Lu2Cu2Se3S in P2_1/m, monoclinic by r2SCAN+D4 -> mean atomic volume 21.5 Å³/atom
Nb2Cd in Fmmm, orthorhombic by phonons alone in PBEsol, at 300 K -> electron mean free path λ (300 K) 4.9 nm